Computed values

Task: estimate the hybrid DFT (HSE06) result for Zr_i migration in 4H-silicon carbide (path: the lowest for long-range travel within one plane, charge +4) (remark: not checked against measurements).
Answer: lowest eigenvalue of the saddle-point elastic dipole tensor relative to the orientation-averaged ground state (positive for lattice expansion) -12.1 eV, intermediate principal value of the saddle-point elastic dipole tensor relative to the orientation-averaged ground state (positive = expansive) -2.3 eV and highest principal value of the activation elastic dipole tensor (saddle point minus orientation-averaged ground state, positive for expansion) 11.2 eV